DFT results

compound	space group	method	remark	alloy formation enthalpy from the I4/mmm parent compounds MnSi2 and MnGe2 [meV per atom]
Mn2SiGe3	No. 38	DFT-LDA	not the ground state	27.78